Simulation summary

PET-MAD (a learned potential, unrelaxed) gives the carbon impurity in a cavity of the amorphous Ti₀.₅₀Si₀.₅₀ overlayer at its contact with the silicon substrate (site 1, neighbouring 2 Ti and 2 Si, sample 7) a segregation energy E_seg from the bulk of -0.881 eV.

r²SCAN (VASP, relaxed) predicts that S for Ge in the film (site 10, with 6 Ti and 1 Ge as neighbours) at a contact of amorphous Ti0.50(Si,Ge)0.50 on Si0.5Ge0.5, wide sample 3 has a segregation energy E_seg from the bulk of -3.51 eV, a change in electron Schottky barrier height of 0.0351 eV and a V_doped − V_undoped of -3.23 Å^3.

r2SCAN gives a Mo Σ3(112) grain boundary with C at interstitial site 2 and a vacancy at the tight site (2-fold supercell) a mean segregation energy ΔE_seg per point defect of -1.27 eV and an excess volume ΔV/A of 0.641 Å.

r²SCAN (VASP) predicts that oxygen on the (111) face of iridium subjected to -3% strain has an adsorption energy of oxygen at a coverage of 1/4 ML of -1.53 eV, a ΔE_ads(O, 1/4 → 1/2 ML) of -1.13 eV, a differential adsorption energy of oxygen on going from 1/2 to 1 monolayer of 0.116 eV and a Φ(1/4 ML) − Φ(clean) of 0.46 eV.

a tunnelling model on r²SCAN (VASP, relaxed, spin orbit: False) predicts that In in a void of the film (site 1, with 4 Ti and 6 Si as neighbours) at a contact of amorphous Ti0.50Si0.50 on Si, sample 3 has a log10(contact resistivity in ohm-cm²) of -8.40.

PET-MAD (a learned potential) predicts that a Σ9(221) boundary in copper with oxygen atoms in interstices 1 and 2 and a third replacing the host atom at the tightly packed site has a mean segregation energy ΔE_seg per point defect of -0.761 eV, a grain boundary energy (GBE) of -1.03 J/m² and an excess volume ΔV/A of 1.62 Å.

r²SCAN (VASP, relaxed) gives substitutional B on Si site 5 (7 Ti and 1 Si neighbors) in the film of the amorphous Ti₀.₅₀Si₀.₅₀/Si contact (sample 9) a segregation energy E_seg from the bulk of 0.0712 eV, a change in electron Schottky barrier height of -0.0164 eV and a V_doped − V_undoped of -5.41 Å^3.

r²SCAN (VASP) predicts that O₂ on 1/2 ML O/Ru(0001) has an E_act (O₂ diss.) of 0.00 eV, an E_ads(O₂, dissociative) of -3.70 eV and a work function of the surface without the incoming O₂ of 5.82 eV.